crystal & space group & system & functional & remark & result \\
\hline
InRhSc2 & Fm-3m & - & r2SCAN & - & modulus of rigidity 29 GPa; Young's modulus (Y) 81 GPa \\
Y5Dy11O24 & P1 & - & HSE06 & 4f levels left out & calculated band gap Eg 5.53 eV \\
MnAs2O6 & P-31m & (0001) surface & r2SCAN+U & - & surface formation energy 0.96 J m-2 \\
Cs8Li4Ga3AlAs8 & C2 & - & HSE06+D3 & - & calculated band gap Eg 1.51 eV \\